Simulation summary

Task: estimate the r2SCAN meta-GGA result for Sc₂RuIr (P4/mmm).
Answer: volume 16.4 Å³/atom